Calculated properties

r2SCAN with HSE06 band edges predicts that Cu2Sb on top of Si (110) (remark: this method failed its lab check) has an n-type SBH of 0.58 eV and a p-type SBH of 0.54 eV.
r2SCAN with HSE06 band edges gives Tl on 4H-SiC(000-1) (remark: this method failed its lab check) an n-type SBH of 2.15 eV and a p-type SBH of 0.99 eV.
r2SCAN+rVV10 with HSE06 band edges gives Ta2AlC (0001) (P63/mmc) deposited on AgSbF6 (110) (Ia-3) (remark: this method failed a lab check: a barrier's change between two metals on one substrate) an n-type SBH of 0.36 eV and a p-type SBH of 2.97 eV.
r2SCAN with HSE06 band edges gives NiSi2 on top of 3C-SiC (110) (remark: this method failed its lab check) an n-type SBH of 0.36 eV and a p-type SBH of 1.86 eV. Experimentally, NiSi2 on SiC (6H) has a Schottky barrier for electrons of 0.4 eV (300 K, n-type, I-V).